Calculated properties

tetragonal CoFe₂Ga₈Ru₅ (space group I4/mmm, tetragonal) by BEEF-vdW (remark: doubtful: it includes the strain energy of another functional's geometry) => ΔH_mix relative to FeCo₃Ga₄ (P4/mmm) and FeRu₃Ga₄ (P4/mmm) -4.244 meV per atom